An O atom (bonded to 2 Ga and 2 Zn; to 1 In, 1 Ga and 1 Zn without the defect; 3.38 Å from the defect) at interstitial H (charge -1; as a hydroxyl; nearest metals Zn at 2.4 Å, Zn at 2.4 Å, Zn at 2.5 Å, In at 2.7 Å and Ga at 2.8 Å) in amorphous InGaZnO₄ (a-InGaZnO₄) was studied in HSE06 on r2SCAN geometries (remark: such values missed their lab check; a learned potential made the glass; metals trap two of the electrons, and in HSE06 such forms are almost never as stable as charge +1; includes a lasting rearrangement of the glass), where its C_Q(¹⁷O) equals -4.40 MHz.